Computed values

AmO2F2 in #166 | r2SCAN+rVV10 shifted to the HSE06 gap | n_⊥c (λ = 589 nm): 1.61 | refractive index along the c axis at 589 nm: 2.11
RbScCr2O8 in #62 | r2SCAN shifted to the HSE06 gap | refractive index n_a at 589 nm: 2.09 | refractive index for 589 nm light polarised parallel to the b-axis: 2.10 | refractive index along the c axis at 589 nm: 2.08